## an O vacancy near the interface of HfO2 on In-terminated InP(001), 1.2 Å into the amorphous HfO2 from interface 1, the upper cation-terminated (001) face of InP against HfO2, at a site bonded to 2 Hf + 1 In
r2SCAN results
remark: one site in one model; a nearby site is lower; a lower state of another sort isn't counted; a lower structure may be missing; the same calculation in HSE06 missed its lab check
thermodynamic charge transition level ε(+2/0) referenced to the InP valence band maximum: 0.75 eV

## a P vacancy near the interface of Al2O3 on In-terminated InP(001), 2.0 Å into the InP from interface 1, the upper cation-terminated (001) face of InP against Al2O3, at a site bonded to 4 In
HISS results
remark: one site in one model; includes a wider rearrangement of the stack; the same calculation in HSE06 missed its lab check
thermodynamic charge transition level ε(+3/+1) referenced to the InP valence band maximum: 0.14 eV